Calculated properties

[HSE] Al3BN4 (space group Pmn21): computed VBM–CBM gap = 5.8 eV